## non-crystalline InGaZnO4 formed by cooling at 270 kelvin per picosecond, Zn atom (bonded to 4 O; 3.15 Å from the defect) (the higher in shift of 2 such) at interstitial H (charge +1; as a hydroxyl; nearest metals Ga at 2.4 Å, Zn at 2.4 Å, Zn at 2.6 Å, Zn at 2.9 Å and Zn at 3.2 Å)
DFT-r2SCAN results
remark: not checked against measurements; a learned potential made the glass; without the cell's charged background, about 0.2 eV higher per unit of positive charge; with the core hole its sign may differ
Zn 1s binding energy shift in the initial-state approximation, relative to the Zn mean in the pristine film: -0.10 eV
initial-state Zn 1s core-level binding energy shift relative to the same atom in the defect-free structure: 0.04 eV

## single Sb adatom on α-cristobalite SiO2(101) with 4.9 F per nm², adsorption only, no surface reaction
rev-vdW-DF2 results
remark: the same calculation in r2SCAN+rVV10 missed its lab check
energy gain on adsorption of an isolated atom, E(slab) + E(free atom) − E(adatom/slab): 0.16 eV

## Si(001)-(2×1) surface terminated with hydrogen except at the reaction site, band of the bend of SiH bonded to Cl and two Si (the higher in wavenumber of 2 such; one mode per cell) at the reacting site before the step Cl* + H* → HCl(g) (with one atom from each of two neighbouring top atoms that aren't dimerised (SiH-Cl and SiH-H); each site atom also has an outer H), 2.4 nm² per periodic cell
r2SCAN+rVV10 results
remark: not checked against measurements; this method's intensities are noisy on Si and Ge, and weak ones by twofold or more
infrared band strength per cell for out-of-plane polarisation: 16 km/mol

## C at the (11-23)[1-100] symmetric tilt boundary in hexagonal close-packed Ru, interstitially segregated, 3.63 solute atoms per square nanometre
LAK + Landauer transport results
remark: the same calculation in r2SCAN missed its lab check on pure metals' clean boundaries; may not be converged
solute-induced increase in specific grain boundary resistance: -0.040 fΩ m²
resistance-area product: 0.617 fΩ m²
average electron reflection coefficient: 51.9 %
area-normalised Landauer conductance, G/A: 0.8409 ×10¹⁵ S/m²